Computed values

| Formula | Symmetry | System | Method | Result |
|---|---|---|---|---|
| GePt$_4$Sc$_9$ | P6$_3$/mmc | - | r2SCAN | atomic volume 19.8 Å3/atom |
| Hf$_3$In | R3m | - | r2SCAN | ΔE$_f$ -0.08 eV/atom |
| MoO$_6$Sr$_2$Ta | Fm$\bar{3}$m | - | r2SCAN+U | saturation magnetic polarisation J$_s$ 0.00 T |
| Tl2TeBr6 | Fm-3m | - | r2SCAN+rVV10 | ΔE$_f$ -0.68 eV/atom |
| Lu$_3$NZn | Pm$\bar{3}$m | - | r2SCAN | calculated energy gap 0.00 eV |
| Mn$_3$O$_{12}$SbV$_2$ | Cc | - | r2SCAN+U | calculated energy gap 0.35 eV |
| Al(SeO3)Br·6H2O | R3 | - | r2SCAN+rVV10 | atomic volume 9.9 Å3/atom |
| MoNbZr$_2$ | Cmmm | spin polarization neglected | r2SCAN | ρ 7.95 g/cm^3; cohesive energy of the solid 5.72 eV/atom; N(E$_F$) 1.31 per eV per atom |
| BrCrTe | I4$_1$md | - | r2SCAN+rVV10 | largest atom-resolved magnetic moment 3.18 μB; saturation magnetic polarisation J$_s$ 0.44 T |
| BGeO$_4$Rb | P31c | - | PBE | ΔE$_f$ -1.93 eV/atom |
| Ni$_2$P$_4$Sr | I4/mmm | element: Sr | PBEsol, harmonic | lowest zone-centre optic phonon wavenumber calculated with PBEsol (negative when imaginary) 81 cm^-1; PBEsol wavenumber of the highest mode at q = 0 with no LO-TO correction 501 cm^-1; lowest phonon frequency at cell-doubling q-points (PBEsol, negative if imaginary) 59 cm^-1; PBEsol frequency of the most unstable phonon mode (negative, or 0 if no mode is unstable) 0 cm^-1; PBEsol highest phonon frequency ω$_{max}$ 506 cm^-1; PBEsol mean phonon frequency ⟨ω⟩ 250 cm^-1 |
| BiO$_4$V | I4/mcm | - | PBE | ΔE$_f$ -1.85 eV/atom |
| CoFe$_2$Ga | P4/mmm | - | r2SCAN | calculated energy gap 0.00 eV |
| F$_5$Mn$_2$Na | P$\bar{1}$ | - | r2SCAN | atomic volume 12.9 Å3/atom |
| Cr$_3$CsO$_8$ | P$\bar{3}$m1 | - | r2SCAN+U | calculated smallest direct band-gap energy E$_g$,dir 2.10 eV |
| La$_3$Th$_4$Y$_4$ | I4/mmm | - | PBEsol, from the elastic constants | compressional wave speed in the polycrystal 3.06 km s⁻¹; polycrystalline transverse sound velocity 1.79 km s⁻¹; Debye temperature (T$_D$) derived from the elastic tensor 185 K |